Computed values

According to r²SCAN+U, CrBrCl [I41md] has a net magnetic moment μ of 0.00 μ_B/atom.